Simulation summary

| Formula | Space group | Case | Functional | Remark | Effective mass of electrons [m_0] |
|---|---|---|---|---|---|
| Mg2Hg3Te3SSe | C2221, No. 20 | - | r2SCAN | - | 0.07 |
| SrCaTi2O6 | I-42m, No. 121 | - | HSE06 | - | 0.74 |
| Y2CI2 | P-3m1, No. 164 | 2D sheet, 3-layer | HSE12s+SOC | - | 0.35 |
| BaTiAsPO8 | P3, No. 143 | - | mBJ | doubtful | 5.74 |
| HfZrGe2O8 | P-1 | - | r2SCAN+rVV10 | - | 0.50 |
| La2PbI2 | P-3m1, No. 164 | 2D sheet, layer number N = 1 | r2SCAN+rVV10 | - | 0.29 |
| Ba3CaZn2N2Sb2 | Pm | - | PBEsol | doubtful: the gap is so narrow that the bands may be inverted | 0.83 |
| BaSI | C2/m, No. 12 | - | r2SCAN+D4+SOC | doubtful | 0.76 |
| Na2AuCoO4 | Amm2, No. 38 | - | r2SCAN | not the ground state | 3.65 |
| AgInSeSO8 | Cm, No. 8 | - | GAM | - | 0.48 |
| Ca9TeSe2C9 | P-62m, No. 189 | - | r2SCAN | doubtful | 1.24 |
| LaInZnTeSe2 | Pm, No. 6 | - | PBEsol | - | 0.25 |
| Cu2CdI4 | Fmm2, No. 42 | - | GFN1-xTB (tight binding) | - | 0.33 |
| Ba2YO3F | P4/nmm | - | BLYP | - | 0.42 |
| ThZr3N4I4 | I4mm, No. 107 | - | rev-vdW-DF2 | - | 1.65 |
| Fr2ScInCl6 | Fm-3m, No. 225 | - | r2SCAN | doubtful | 1.93 |
| Ge6SnSe8 | R-3, No. 148 | 2D sheet, 2-layer | LDA | - | 0.48 |
| ZnGa2Se3Te | C2, No. 5 | - | vdW-DF-cx | - | 0.13 |
| Zr2N2AtI | C2/c, No. 15 | - | r2SCAN+D3(BJ) | - | 0.44 |
| Ra2BiSb3O12 | C2, No. 5 | - | r2SCAN | - | 0.54 |
| Mg3LuSc2N3O3 | C2/m, No. 12 | - | WC | - | 0.20 |
| Cs2K2CdAsP | R3m, No. 160 | - | WC | - | 0.30 |
| K3NbSe2Te2 | Fmm2, No. 42 | - | HSE06 | - | 0.97 |
| Bi5Sb3O14 | P-1, No. 2 | - | PBEsol | - | 1.77 |